When a 5-atom In cluster on W(110), with half a layer of O in threefold hollows (2×1) (unreacted with the surface) is calculated with r2SCAN+rVV10 (remark: this method missed its lab check; a larger cell may hold a lower, longer shape; the flat form isn't level), the energy of the heaped or upright form relative to the flat-lying form is 0.45 eV.
We ran RPBE on a 5-atom Mg cluster on Mo(110) (unreacted with the surface) (remark: the same calculation in r2SCAN+rVV10 missed its lab check) and found that its energy of the heaped or upright form relative to the flat-lying form is 1.16 eV.
When a supported Au_4 cluster on NH2- and NH-covered β-Si3N4(10-10) (4.5 and 4.5 per nm², respectively) (not reacted with the substrate) is calculated with rev-vdW-DF2 (remark: the same calculation in r2SCAN+rVV10 missed its lab check; may include a change of the surface itself), the energy of the heaped or upright form relative to the flat-lying form is 0.41 eV.
When a 5-atom In cluster on bare C54-TiSi2(001) (unreacted with the surface) is calculated with PBEsol (remark: the same calculation in r2SCAN+rVV10 missed its lab check; the thin slab distorts; the surface is metastable, as it has a lower form), the energy of the heaped or upright form relative to the flat-lying form is 0.29 eV.
When Pd ad-cluster of 5 atoms on Al(111) (not reacted with the substrate) is calculated with RPBE (remark: the same calculation in r2SCAN+rVV10 missed its lab check; a larger cell may hold a lower, longer shape; rests on an intact structure that is metastable against reacting with the surface), the energy of the heaped or upright form relative to the flat-lying form is 1.31 eV.
When Au6 supported on trimethylsilylated α-cristobalite SiO2(101) with OSiMe3 and OH surface densities of 2.4 and 2.4 nm⁻², respectively (not reacted with the substrate) is calculated with PBEsol (remark: the same calculation in r2SCAN+rVV10 missed its lab check; may include a change of the surface itself; an atom lies within the surface; the flat form may be barely stable, or a saddle; the flat form isn't level), the energy of the heaped or upright form relative to the flat-lying form is -0.63 eV.
When Nb6 cluster adsorbed on clean GaAs(110) (not reacted with the substrate) is calculated with PBEsol (remark: the same calculation in r2SCAN+rVV10 missed its lab check; an atom lies within the surface; a larger cell may hold a lower, longer shape; rests on an intact structure that is metastable against reacting with the surface; the flat form isn't level), the energy of the heaped or upright form relative to the flat-lying form is -1.80 eV.
We ran RPBE on Sn ad-cluster of 3 atoms on Pt(111) (not reacted with the substrate) (remark: the same calculation in r2SCAN+rVV10 missed its lab check) and found that its energy of the heaped or upright form relative to the flat-lying form is 2.46 eV.
When Mo_5/h-La2O3(0001) (bare) (not reacted with the substrate) is calculated with rev-vdW-DF2 (remark: the same calculation in r2SCAN+rVV10 missed its lab check), the energy of the heaped or upright form relative to the flat-lying form is -0.45 eV.
We ran rev-vdW-DF2 on a cluster of 5 Pt atoms on the clean rutile TiO2(110) surface (not reacted with the substrate) (remark: the same calculation in r2SCAN+rVV10 missed its lab check; depends on the slab's thickness) and found that its energy of the heaped or upright form relative to the flat-lying form is -0.52 eV.
When a 6-atom Sb cluster on Si(100)-(2×1), with one H on each dimer atom (unreacted with the surface) is calculated with HSE06+D3(BJ)//r2SCAN+rVV10 (remark: the same calculation in r2SCAN+rVV10 missed its lab check; rests on an intact structure that is metastable against reacting with the surface; the flat form isn't level), the energy of the heaped or upright form relative to the flat-lying form is -2.48 eV.
When a 3-atom Ni cluster on bare wurtzite ZnO(10-10) (unreacted with the surface) is calculated with r2SCAN+rVV10 (remark: this method missed its lab check; rests on an intact structure that is metastable against reacting with the surface; the heaped form may be barely stable, or a saddle), the energy of the heaped or upright form relative to the flat-lying form is 1.20 eV.
When a 2-atom Au cluster on hydroxylated monoclinic HfO2(-111), with 2.3 terminal OH and 2.3 bridging OH per nm² (unreacted with the surface) is calculated with r2SCAN+rVV10 (remark: this method missed its lab check), the energy of the heaped or upright form relative to the flat-lying form is 0.68 eV.
We ran RPBE on Ni6 cluster adsorbed on clean TaC(100) (not reacted with the substrate) (remark: the same calculation in r2SCAN+rVV10 missed its lab check; the heaped form may be barely stable, or a saddle) and found that its energy of the heaped or upright form relative to the flat-lying form is 0.19 eV.
We ran PBEsol on Sn_5 cluster on Ru(0001) fully covered with H occupying the fcc hollow sites (not reacted with the substrate) (remark: the same calculation in r2SCAN+rVV10 missed its lab check) and found that its energy of the heaped or upright form relative to the flat-lying form is 1.57 eV.
We ran HSE06+D3(BJ)//r2SCAN+rVV10 on Fe6 cluster adsorbed on clean GaN(10-10) (not reacted with the substrate) (remark: the same calculation in r2SCAN+rVV10 missed its lab check; a larger cell may hold a lower, longer shape; the program warned about an electronic state; the flat form isn't level) and found that its energy of the heaped or upright form relative to the flat-lying form is 0.69 eV.